DFT results

* monoclinic SnGe2SiS8 (space group P2): GGA-PBEsol formation energy per atom -0.42 eV atom⁻¹
* triclinic PtTeSe4 (space group P-1), two-dimensional (2D) nanosheet, 2 layers: HSE06+D3(BJ) electron affinity 4.62 eV
* stannite Cu2CdSnSe4 (space group I-42m): GGA-PBEsol calculated width of the largest electronic gap close to EF 0.439 eV, calculated energy of the lowest unoccupied state relative to the highest occupied state 0.000 eV [experiment: band gap 0.9 eV]
* monoclinic Y2I3 (space group C2/m), titanium substitutional on yttrium (9-fold site), 1 in 12: rVV10 total magnetization of the cell 1 μ_B, largest local spin magnetic moment μ_spin 1.192 μ_B
* monoclinic La2ZnIrO6 (space group P21/c), (010) surface, 5.7 Å film: HSE12s magnetization M 0.10 μB per atom
* orthorhombic Ti5Sb (space group Cmmm), (100) surface, 12.0 Å film: PET-OMat-S (machine-learned potential) γ_surf 1.41 J/m^2
* cubic SrIn5 (space group F-43m), silver substitutional on indium (6-fold site), 1 in 20: r²SCAN (remark: doubtful) D(E) averaged from about 0.4 eV below to about 0.4 eV above EF 0.459 states/eV per atom
* orthorhombic In3Al2PAs4 (space group Imm2): r2SCAN+D3(BJ) direction-averaged hole mass mh (harmonic mean) 0.182 m₀
* triclinic Sr4Ni4Sb3AsN2 (space group P1): r2SCAN+rVV10 (remark: doubtful: it includes the strain energy of another functional's geometry) energy relative to the composition-weighted average of Sr2Ni2As2N and Sr2Ni2Sb2N in their C2/m forms 11.00 meV/atom
* monoclinic Ta11Nb (space group C2/m): mBEEF D(E) averaged from about 0.4 eV below to about 0.4 eV above EF 1.328 states/eV per atom
* tetragonal TaPd2Cu (space group I4/mmm), neutral antisite copper on the palladium sublattice, 32-atom cell, from the pure elements: HSE06 (remark: doubtful: it includes the strain energy of another functional's geometry) energy of formation 1.63 eV
* monoclinic MnAlB (space group P2/m): optB86b-vdW D(E) averaged from about 0.4 eV below to about 0.4 eV above EF 0.509 states/eV per atom
* SrCaZn2Si2 (space group P-3m1), (11-20) surface, 8.4 Å film: HSE06 calculated Eg 0.82 eV
* rhombohedral Ru2PtNi (space group R3m), (11-20) surface, 8.0 Å film: GGA-PBEsol WF 4.81 eV
* KNaSmNbO5 (space group P4/nmm), (100) surface, 8.5 Å film: GGA-PBEsol largest local spin magnetic moment μ_spin 4.994 μ_B
* hexagonal Pd7B3 (space group P63mc): r2SCAN+SOC D(E) averaged from about 0.4 eV below to about 0.4 eV above EF 0.326 states/eV per atom